Simulation summary

Q: What does r2SCAN give for a substitutional gallium impurity at the germanium site (site 2 of 2) in ordered Sn0.25Ge0.125Si0.625 in P3m1 (site fraction 1/6)?
A: The substitution energy is 0.10 eV.

Q: What does LDA give for a substitutional selenium impurity at the phosphorus site in zirconium lead phosphide (Zr5Pb3P) in P63/mcm (site fraction 1/4) (remark: doubtful: it includes the strain energy of another functional's geometry)?
A: The substitution energy is 0.46 eV.

Q: What does HSE06 give for a substitutional selenium impurity at the tellurium site (site 1 of 2) in YAgTe2O8 in I-4 (site fraction 1/8)?
A: The substitution energy is 0.62 eV.

Q: What does PET-OMat-S (machine-learned potential) give for Li substituting for Al in Mn2CoAl in F-43m (1 in 8)?
A: The substitution energy is 1.79 eV.

Q: What does PBEsol give for a substitutional tin impurity at the zirconium site (site 3 of 3) in scandium zirconium nitride (ScZr5N6) in C2/m (site fraction 1/15)?
A: The substitution energy is 6.07 eV.

Task: estimate the SCAN+rVV10 result for a substitutional molybdenum impurity at the antimony site in Ba3MnSb2O9 in P-3m1 (site fraction 1/4) (remark: doubtful: it includes the strain energy of another functional's geometry).
Answer: substitution energy -1.95 eV

Q: What does vdW-DF2 give for a substitutional tellurium impurity at the phosphorus site (site 2 of 2) in magnesium phosphide (MgP2) in Pna21 (site fraction 1/16)?
A: The substitution energy is 1.32 eV.

Q: What does HSE06 give for a substitutional rubidium impurity at the barium site in barium iridium oxide (Ba2IrO4) in I4/mmm (site fraction 1/10)?
A: The substitution energy is 3.60 eV.

Q: What does PET-OMat-S (machine-learned potential) give for a substitutional yttrium impurity at the lanthanum site in lanthanum nickel silicide (La2Ni9Si) in Cmmm (site fraction 1/6)?
A: The substitution energy is -0.29 eV.

Q: What does SCAN+rVV10 give for Sb substituting for Nb in ScNbO4 in Pnc2 (1 in 8) (remark: doubtful: it includes the strain energy of another functional's geometry)?
A: The substitution energy is 4.96 eV.

Task: estimate the HSE06 result for a substitutional lutetium impurity at the scandium site (site 1 of 3) in Sc5SiS5 in C2/m (site fraction 1/20).
Answer: substitution energy -0.01 eV

Q: What does r²SCAN+D3(BJ) give for a substitutional bromine impurity at the sulfur site (site 2 of 2) in magnesium cadmium sulfide (MgCd2S3) in Immm (site fraction 1/15)?
A: The substitution energy is 0.46 eV.